Calculated properties

Formula, Functional, Remark, Result
single Ru adatom on Co-substituted Cu(100) (Co in 1/4 of the top layer), transition-state theory on PBEsol, "not checked against measurements; a lower route may have been missed; the added element's arrangement is assumed; the prefactor is assumed, and may be tenfold off", per-path rate constant for adatom exchange with a surface atom at 25 °C 360 s⁻¹; per-path rate constant for adatom exchange with a surface atom at 100 °C 38000 s⁻¹; per-path rate constant for adatom exchange with a surface atom at 250 °C 7.7e+06 s⁻¹; per-path rate constant for adatom exchange with a surface atom at 400 °C 1.5e+08 s⁻¹
a single Ta adatom on Al(111) under 1.5% of biaxial tension, transition-state theory on RPBE with r²SCAN+rVV10's prefactor, "not checked against measurements; the adatom is metastable, as it's lower once it enters or rearranges the surface; the prefactor is assumed, and may be tenfold off", per-path rate constant for adatom exchange with a surface atom at 25 °C 5.2e+10 s⁻¹